Formula  Case  Functional  Remark  Neutral HfF removal energy at frozen geometry [eV]
reconstructed amorphous HfO2 with F  recoil ejection of HfF from the surface, outward-normal kick to the whole HfF group incl. shared ligands, 4 Hf-O, 2 Hf-F and 1 F-Hf bonds to the surface, Hf 3.49 Å below the highest atom, 1.19 nm² cell, 0 K  r2SCAN  not checked against measurements; a learned potential made the glass  21.75